Computed values

Task: estimate the PET-OMat-S (machine-learned potential) result for Ga2AlNSb2 (I-4m2).
Answer: formation energy 0.42 eV per atom

Q: What does DFT (LDA) give for InGaS2 (R3m)?
A: The formation energy is -0.68 eV per atom.

Q: What does DFT-PBEsol give for BaIn2TeSe3 (C2)?
A: The formation energy is -0.92 eV per atom.

Q: What does DFT (r2SCAN) give for Ti3VO6 (R3)?
A: The formation energy is -3.08 eV per atom.

Q: What does TM give for Mo3WIr2Cu2 (C222) (remark: doubtful: it includes the strain energy of another functional's geometry)?
A: The formation energy is 0.10 eV per atom.

Task: estimate the hybrid DFT (HSE06) result for MgLa2 (P4/mmm).
Answer: formation energy -0.10 eV per atom

Q: What does SevenNet-l3i5 (machine-learned potential) give for FePdP (P4/nmm)?
A: The formation energy is -0.60 eV per atom.

Q: What does AM05 give for Mg3Pd2PtGa3 (P-62m) (remark: doubtful: it relaxed to a cell whose proportions differ from the given one's by over 8%)?
A: The formation energy is -0.60 eV per atom.

Task: estimate the DFT (LDA) result for Y2CuIn (Fm-3m).
Answer: formation energy -0.37 eV per atom

Q: What does DFT (r2SCAN) give for Nb3Se2 (R-3m)?
A: The formation energy is -0.28 eV per atom.

Q: What does mBEEF give for CaScS2 (P63/mmc)?
A: The formation energy is -2.09 eV per atom.

Q: What does DFT (r2SCAN) give for PbSnSTe (P21/m)?
A: The formation energy is -0.45 eV per atom.

Task: estimate the rVV10 result for MgVPO2F8 (Cm).
Answer: formation energy -2.75 eV per atom

Q: What does mBEEF give for SrGeV2O8 (C2/m)?
A: The formation energy is -2.60 eV per atom.

Q: What does r2SCAN-L give for Ta2Os (P-3m1)?
A: The formation energy is -0.34 eV per atom.

Q: What does HSE06+D3(BJ) give for PSe2S3F (P1)?
A: The formation energy is -0.42 eV per atom.

Q: What does BEEF-vdW give for Ba4LiZn3Ge4 (I-42m)?
A: The formation energy is -0.50 eV per atom.

Task: estimate the rMS-RPBEl result for LaSbO4 (I41/a).
Answer: formation energy -2.19 eV per atom

Q: What does vdW-DF2 give for Ta2WN3 (R32)?
A: The formation energy is -0.92 eV per atom.

Q: What does AM05 give for YSn3Sb4 (Pm-3m)?
A: The formation energy is -0.23 eV per atom.

Q: What does r2SCAN+D3(BJ) give for Mg2CdI6 (C2/m)?
A: The formation energy is -1.30 eV per atom.

Task: estimate the r2SCAN+rVV10 result for CdHg2In3Sb3Te3 (Cm).
Answer: formation energy -0.24 eV per atom

Q: What does SevenNet-0 (machine-learned potential) give for Ti2AgAl8 (P4/mmm)?
A: The formation energy is -0.33 eV per atom.

Task: estimate the MS0 result for PtAgIn6 (P-6m2).
Answer: formation energy 0.01 eV per atom

Q: What does DFT-PBEsol give for LiAgZnGeTe4 (I-4)?
A: The formation energy is -0.27 eV per atom.

Q: What does RPA@r2SCAN give for MgHfRhGa (F-43m)?
A: The formation energy is -0.51 eV per atom.

Task: estimate the DFT-PBEsol result for B4AsBi3 (I-42m).
Answer: formation energy 0.62 eV per atom

Task: estimate the AM05 result for V2Ru3Zn (P4/mmm).
Answer: formation energy -0.28 eV per atom

Task: estimate the DFT (LDA) result for pyrite-type ruthenium oxide (remark: doubtful: it includes the strain energy of another functional's geometry).
Answer: formation energy -1.37 eV per atom
Experimentally, RuO2 (P42/mnm) has a formation enthalpy of -305 kJ/mol.

Q: What does vdW-DF2 give for BaLaZr2O5 (P4/mmm) (remark: doubtful: it includes the strain energy of another functional's geometry)?
A: The formation energy is -3.35 eV per atom.

Q: What does MACE-MPA-0 (machine-learned potential) give for Cu2Hg2In2TeS5 (P1)?
A: The formation energy is -0.34 eV per atom.

Task: estimate the LAK result for TiVInC (P63mc).
Answer: formation energy -0.56 eV per atom